DFT results

Q: What does DD-PBE0 on HSE06 geometries give for the F–N complex (F_i–N_O) in bixbyite In2O3 (charge -1, spin 1/2, about C1 symmetry, nucleus: In with 1 N at 2.13 Å and 5 O at 2.18 to 2.23 Å, 2.13 Å from the atom with the most spin) (remark: a lower, rearranged state exists)?
A: The indium-115 quadrupole coupling constant eQV_zz/h is -205 MHz and the spin density integrated over the atom's Voronoi cell is -0.007 electrons.

Task: estimate the rev-vdW-DF2//r2SCAN+rVV10 result for a full inhibitor layer of aniline (bound by aniline + OH* → C6H6N* + H2O) on hydroxylated (0001) surface of hexagonal La2O3 with 10.0 OH groups per nm² (supercell area 1.20 nm², surface density 3.3 molecules per nm²) (remark: r2SCAN+rVV10 missed its lab check on layers' densities and losses; sensitive to the site; the full layer is unfavourable at 200 °C and 100 Pa; the slab has a lower form).
Answer: reaction energy per molecule, averaged over the layer 0.44 eV and ΔE for re-adding the most weakly bound molecule to the layer 0.74 eV

Q: What does ωB97M-V//ωB97X-D3(BJ) give for the gas-phase ion-pair formation e⁻ + InEtCl2 → InCl2⁻ + C2H5⁺ + e⁻ (remark: not checked against measurements)?
A: The thermochemical threshold at 0 K is 7.19 eV.

Task: estimate the PBEsol result for anatase-phase TiO2 with 2 Ga substituted for Ti and 1 O atom removed in a cell of 16 formula units (energetically most favorable arrangement found, stress-free cell (P2/m)) (remark: not checked against measurements).
Answer: theoretical band gap 2.34 eV

Q: What does transition-state theory on r2SCAN+rVV10 give for the reaction O-[C4H12NSi]* + MoOCl4 → O-MoCl4(O[C4H12NSi])* at a full inhibitor layer of bis(dimethylamino)dimethylsilane (bound by SiMe2(NMe2)2 + H* → SiC4H12N* + C2H7N; 2.1 per nm²), less one molecule per cell, on amorphous SiO2 with 4.1 OH per nm² (1.45 nm² cell, gas at 10 Pa) (remark: not checked against measurements; one patch of a glass that a learned potential made; the adsorbed precursor is ionized, so this holds only at about one per cell; the reference layer relaxed to a lower form; the slab has a lower form; with estimated vibrations)?
A: The log₁₀ of the Arrhenius prefactor for the surface reaction starting from the adsorbed state, in s⁻¹, at 400 °C is 12.9 and the log10 of the forward rate constant from the adsorbed state (s⁻¹) at 400 °C is -3.8.

Task: estimate the harmonic transition-state theory on rev-vdW-DF2 result for the reaction Rh(acac)3* → Rh(acac)2* + acac* on Rh(111) precovered with 5.1 H per nm² (1.57 nm² cell, acac: acetylacetonate) (remark: this method missed its lab check on clean surfaces' barriers; DFT didn't follow the whole path; may be too fast, as any rise to the separated fragments isn't counted).
Answer: log10 of the forward rate coefficient in s⁻¹ at 200 °C 3.2, log10 of the forward rate coefficient in s⁻¹ at 300 °C 5.0 and log10 of the forward rate coefficient in s⁻¹ at 400 °C 6.3

Q: What does HSE06 on r2SCAN+rVV10 geometries give for polar Pca2₁ Hf0.5Zr0.5O2 with cation-site fractions of 6.25% Ga and 6.25% Ta (zero stress, single Hf14Zr14Ga2Ta2O64 SQS, lowest-energy unconstrained switching path found, 32 f.u. reversed)?
A: The theoretical band gap (at the transition state) is 5.53 eV.

Task: estimate the transition-state theory on r2SCAN+rVV10 result for the reaction aniline → C6H6N* + H* (by C-H scission, on the surface's metal atoms) on W(110), with half a layer of O in threefold hollows (2×1) (1.13 nm² cell, gas at 10 Pa) (remark: this method missed its lab check on sticking probabilities; assumes that the H is carried off).
Answer: base-10 logarithm of the per-site net rate in s⁻¹ at 150 °C, assuming no competing reactions 1.7, base-10 logarithm of the per-site net rate in s⁻¹ at 250 °C, assuming no competing reactions 2.0, base-10 logarithm of the per-site net rate in s⁻¹ at 350 °C, assuming no competing reactions 1.5 and base-10 logarithm of the per-site net rate in s⁻¹ at 450 °C, assuming no competing reactions 1.2

Task: estimate the r2SCAN+rVV10 result for dichlorobis(cyclopentadienyl)hafnium adsorbed on Cu2O(100) with 5.6 bridging OH per nm² (a model of copper's native oxide) (1.43 nm² cell) (remark: not checked against measurements).
Answer: molecular adsorption energy, E(surface + molecule) − E(surface) − E(molecule) -1.28 eV

Q: What does r2SCAN give for the H–Y complex (H_i–Y_Zr) in ordered Hf0.5Zr0.5O2 (space group No. 7) (polar orthorhombic phase, Hf and Zr in alternate (001) planes, charge 0, atom: O with 1 H at 0.98 Å, 2 Hf at 2.14 to 2.22 Å and 1 Y at 2.41 Å, 1.0 Å from the defect)?
A: The QTAIM atomic charge of O in the ground state is -1.36 e and the Bader charge difference Δq of O (defective minus pristine crystal) is -0.04 e.

Task: estimate the ωB97M-V//r2SCAN+rVV10 result for an inhibitor layer of butanethiol (bound by BuSH + Cl* → C4H9S* + HCl) on dimerized Si(100)-(2×1) surface saturated with one Cl atom per dimer atom (1.18 nm² supercell) (remark: r2SCAN+rVV10 missed its lab check on layers' densities and losses; this layer may not form).
Answer: reaction energy per additional molecule on increasing the coverage from 0 to 0.8 nm⁻² 0.06 eV, reaction energy per additional molecule on increasing the coverage from 0.8 to 1.7 nm⁻² 0.05 eV, reaction energy per additional molecule on increasing the coverage from 1.7 to 2.5 nm⁻² -0.10 eV, reaction energy per additional molecule on increasing the coverage from 2.5 to 3.4 nm⁻² 0.05 eV, reaction energy per additional molecule on increasing the coverage from 3.4 to 4.2 nm⁻² 0.06 eV and reaction energy per additional molecule on increasing the coverage from 4.2 to 5.1 nm⁻² 0.23 eV

Q: What does r2SCAN-D4//ωB97X-D3(BJ) give for the gas-phase ligand exchange SnCl4 + Al(CH3)3 → Sn(CH3)Cl3 + Al(CH3)2Cl (remark: not checked against measurements)?
A: The enthalpy of the singlet transition state relative to the separated reactants at 298 K is -10.7 kJ/mol.

Task: estimate the ωB97M(2)//PBE0-D3(BJ) result for the gas-phase reaction HfCl3(NiPr2) → HfCl3(NHiPr) + propene (remark: not checked against measurements).
Answer: ΔH_rxn at 298 K 84.1 kJ/mol

Q: What does HSE06 give for self-trapped holes (a peroxide at charge +2) in amorphous In-Ga oxide (In:Ga = 1:2) (on atoms within a few Å of an O site at the top of the valence band, originally bonded to Ga at 1.87 Å, In at 2.02 Å, In at 2.05 Å, Fermi level at the conduction band minimum, against the perfect film) (remark: a learned potential made the glass; not checked against measurements, and a related check on crystals missed; one site in one model)?
A: The formation energy in charge state +2 is 3.00 eV.

Q: What does BEEF-vdW on rescaled rev-vdW-DF2 geometries give for Al in place of one Mo atom 1.2 Å below the Si-terminated hexagonal MoSi2(10-11) surface (Al relaxes off the site) (remark: the same calculation in rev-vdW-DF2 missed its lab check on pure metals)?
A: The formation energy of substitutional Al on the Mo site (referenced to the elemental solids) is 1.62 eV and the solute segregation energy (zero at the corresponding site 4.6 Å deep, negative where this site is more stable) is -1.32 eV.

Task: estimate the HSE06 result for oxygen interstitial in melt-quenched amorphous InGaZnO4 (270 K/ps) (at a site where it rests at charge 0 as a peroxide ion, with O bonded to Zn at 2.00 Å, In at 2.07 Å, Ga at 2.30 Å, and O bonded to Ga at 1.95 Å, In at 2.31 Å, In at 2.56 Å) (remark: a learned potential made the glass; not checked against measurements, and a related check on crystals missed; the RPA puts such levels lower in energy; one site in one model; includes a lasting rearrangement of the glass).
Answer: (0/2-) defect level below the bottom of the conduction band 1.03 eV